With DFT-r2SCAN, we obtain for LiTi3Se6 (P-3m1) a mean field temperature of 200 K and a Curie Weiss temperature of 200 K. With DFT-r2SCAN, we obtain for Y5Au4In (P4/mmm) a permittivity at 633 nm (ε1) of -2.7 and a permittivity at 633 nm (ε2) of 11. With r2SCAN+U, we obtain for W2AlInO8 (P-3m1) a hole mass (in the ab plane) of 11 m_e and a hole mass (along c) of 2.3 m_e. With r2SCAN+rVV10, we obtain for Sr2C2At (C2/c) a states at Fermi level with spin-orbit coupling of 0.52 per eV per atom. With r2SCAN+SOC, we obtain for Bi2Ca2Ra2S (I4/mmm) a valence spin splitting of 0.00 meV, a valence spin splitting coefficient α of 0.00 eV Å, a conduction spin splitting of 0.00 meV and a conduction spin splitting coefficient α of 0.00 eV Å. With DFT-r2SCAN, we obtain for ZnNi4Fe (C2/m) a site moments (Fe) of 3.05 μB. With DFT-r2SCAN, we obtain for Zn10Ni2La (Fmmm) an elastic constant (C44) of 67.9 GPa, an elastic constant (C55) of 43.2 GPa and an elastic constant (C66) of 23.2 GPa. Calculations on TaPuCe2N6 (P2_1/c) with DFT-r2SCAN yield a nearest neighbours (Ta–N) of 2.07 Å, a nearest neighbours (Pu–N) of 2.18 Å and a nearest neighbours (Ce–N) of 2.29 Å.